First-principles data

formula & space group & functional & result \\
\hline
PCl$_3$·H$_2$O & P2$_1$ & r²SCAN+D4 & ρ 1.80 g/cm³; decomposition energy (negative if stable) 76 meV/atom \\
Gd$_2$YS$_4$ & P4/mmm & r2SCAN & largest local moment 6.99 μ_B; magnetization 0.00 T; magnitude of the spin polarisation of the Fermi-level density of states 0.0 %; min(E$_{non}$-FM) − E$_{FM}$ -9 meV per magnetic atom \\
TmPtSn & P$\bar{6}$2m & PBE & formation energy from the elements -1.08 eV atom⁻¹ \\
La$_3$Cu$_2$Br$_2$ & P$\bar{3}$m1 & r2SCAN & modulus of rigidity (G) 15 GPa; Young's modulus 40 GPa \\